Calculated properties

compound	system	method	remark	result
MnPd(001) (P4/mmm)/ZnSe(100) (F-43m) stack	-	r2SCAN+rVV10	-	shortest distance across the interface 2.49 Å; interface dipole -1.81 eV
crystalline Ta3YN4 on amorphous HfO2 with 7 O/nm² between them	-	r²SCAN	a learned potential made the glass; this method failed its lab check	effective gate work function φm,eff 4.309 eV
largely disordered PtTi/a-Al2O3 gate stack, with 7 O/nm² at the interface	-	r²SCAN	a learned potential made the glass; this method failed its lab check	effective gate work function φm,eff 4.693 eV
P4/mbm V3B2(110) on F-43m BN(110)	-	r2SCAN+rVV10	-	shortest distance across the interface 1.89 Å; interface dipole -0.24 eV
ThP(100) (Fm-3m)/Pd2Si(11-21) (P-62m) stack	-	r2SCAN+rVV10	-	interface separation energy 2.00 J m⁻²; shortest distance across the interface 2.40 Å; CPD -2.22 eV
LiGa(111) (Fd-3m) on a RbLuO2(10-14) (R-3m) substrate	-	r2SCAN+rVV10 with HSE06 band edges	this method failed a lab check: a barrier's change between two metals on one substrate	n-type SBH 1.79 eV; p-type SBH 3.38 eV
GaN(000-1) covered by Na	-	r²SCAN	-	specific interfacial energy 1.56 J m⁻²
GaN channel with an a-Si0.6Sn0.4O2 dielectric	-	r2SCAN with hybrid band edges	a learned potential made the glass	barrier height for holes going from GaN to Si0.6Sn0.4O2 2.738 eV
P63mc GaN(10-10) on P-3m1 MgO2H2(0001)	-	r2SCAN+rVV10	-	interface separation energy 0.94 J m⁻²; shortest distance across the interface 1.75 Å; interface dipole 3.97 eV
Pm-3m BaZrO3(100) on Im-3 IrP3(100)	-	r2SCAN+rVV10 with HSE06 band edges	-	barrier height for holes going from BaZrO3 to IrP3 -2.77 eV; barrier height for electrons going from IrP3 to BaZrO3 1.21 eV
AlInAs2(100) (P-4m2) [zincblende (110)] on InGaP2(100) (P-4m2) [zincblende (110)]	-	r2SCAN+rVV10	not checked against measurements	barrier height for holes going from AlInAs2 to InGaP2 0.25 eV; barrier height for electrons going from InGaP2 to AlInAs2 0.00 eV
GaAsP (P fraction 0.25)/InAlP (In fraction 0.5) interface, (001) orientation, at the in-plane lattice constant of GaAs	-	HSE06 + SOC	-	barrier height for electrons going from GaAs0.75P0.25 to In0.5Al0.5P 0.008 eV; barrier height for holes going from GaAs0.75P0.25 to In0.5Al0.5P 0.685 eV; theoretical bandgap of GaAs0.75P0.25 1.506 eV; theoretical bandgap of In0.5Al0.5P 2.199 eV
P-421m BaSe3(100) on P42/ncm AuBr(001)	-	r2SCAN+rVV10	-	interface separation energy 0.21 J m⁻²; shortest distance across the interface 3.30 Å; interface dipole 0.24 eV
amorphous PYO4 on InGaAs2	-	r²SCAN	a learned potential made the glass; this method failed its lab check	mass density of the insulator 3.632 g/cm³; insulator's high-frequency relative permittivity ε∞ 2.812
TlBr(110) (Pm-3m)/SnO2(110) (P42/mnm) stack	-	r2SCAN+rVV10	-	interface separation energy 0.83 J m⁻²; shortest distance across the interface 2.37 Å; interface dipole -1.58 eV
TiAl(101) on YF3(001) (β-YF3 structure)	-	r2SCAN+rVV10	this method failed a lab check: a work of adhesion's change between two substrates	work of interfacial separation per unit area 0.89 J m⁻²; adhesion energy Wad (capped at twice the metal's surface energy) 0.89 J m⁻²; equilibrium wetting angle θeq 124 deg
InAlP2(001) covered by PtGe	-	r2SCAN with HSE06 band edges	this method failed a lab check: a barrier's change between two contacts on one III–V crystal; this method failed a lab check: a barrier's change between two nitrides or other such compounds on Si or Ge	n-type SBH 1.33 eV; p-type SBH 0.90 eV
YScO3/CaTi0.75Ge0.25O3 on SrTiO3(001)	-	a dielectric-dependent hybrid + SOC	this method failed a lab check: barrier for electrons	barrier height for electrons going from YScO3 to CaTi0.75Ge0.25O3 -2.873 eV
LaS(100) (Fm-3m)/TeO2(101) (P41212) stack	-	r2SCAN+rVV10	-	shortest distance across the interface 2.24 Å; interface dipole -2.10 eV
monolayer WSe2 stacked on monolayer In2Se3-oct	-	r2SCAN+rVV10 with HSE06 band edges	unreliable, as it has next to no gap; this method failed a lab check: barrier for holes	barrier height for holes going from In2Se3-oct to WSe2 -1.431 eV
MnBi(10-10) (P63/mmc)/Cd(10-11) (P63/mmc) stack	-	r2SCAN+rVV10	-	interface separation energy 1.18 J m⁻²; shortest distance across the interface 2.88 Å; CPD 0.29 eV
crystalline W3ScN4/a-ZrO2 gate stack, with 7 O/nm² at the interface	-	r²SCAN	a learned potential made the glass	metal work function after separation from the dielectric 5.238 eV
4H-SiC(000-1)/TiC(111) heterointerface with P atoms occupying Si sites	3.05×10¹⁴ per cm²	HSE06	a nearly equal site gives another shift; the Fermi level reaches a band edge; the cell has a built-in field; an idealized interface; the same calculation in r2SCAN failed its lab check on Si and Ge	electron SBH -0.06 eV; hole barrier height 3.20 eV
Fm-3m CoSi2(111) on I4/m Ga2Te5(101)	-	r2SCAN+rVV10	this method failed a lab check: work of separation	interface separation energy 1.08 J m⁻²
ScRu on Si(111)	-	r²SCAN	-	specific interfacial energy -0.80 J m⁻²
LaP(100) (Fm-3m) on Te(10-10) (P3121)	-	r2SCAN+rVV10 with HSE06 band edges	-	barrier height for holes going from LaP to Te -0.02 eV; barrier height for electrons going from Te to LaP -0.35 eV
4H-SiC channel with an a-Mg0.6Hf0.4O1.4 dielectric	-	r²SCAN	a learned potential made the glass	mass density of the insulator 6.130 g/cm³; insulator's high-frequency relative permittivity ε∞ 3.437
TiOs on 6H-SiC(0001)	-	r²SCAN	-	specific interfacial energy 2.31 J m⁻²
amorphous SiO2/largely crystalline HfO2 with an oxide layer of Te	-	r2SCAN with HSE06's opening	a learned potential made the glass	theoretical electronic band gap of the slab model 3.828 eV
ScN(001) with an AgMg(110) overlayer	-	r2SCAN+rVV10	-	equilibrium interfacial distance d0 2.50 Å
Bi in place of Ge or Si at the interface of Ge on Si(001)	1.69×10¹⁴ per cm²	HSE06	-	relative energy when substituting for Si in the bulk-like region of Si (main interface site = 0) -0.02 eV; solute energy relative to the main interface site (Si site, third atomic layer on the Si side) 0.00 eV; energy difference ΔE for Si-site substitution in the first Si atomic layer, measured from the main interface site 0.01 eV; relative energy when substituting for Ge in the bulk-like region of Ge (main interface site = 0) 0.07 eV
SiGe(100) covered by Pd5B2	-	r²SCAN	-	specific interfacial energy 0.12 J m⁻²